Computed values

Ag1 Au11 In2 Sn2 [I4/mmm, no. 139] by r²SCAN+D3(BJ) (remark: doubtful: it includes the strain energy of another functional's geometry) -> energy of mixing from Ag6InSn and Au6InSn in the P4/mmm structure -11.40 meV/atom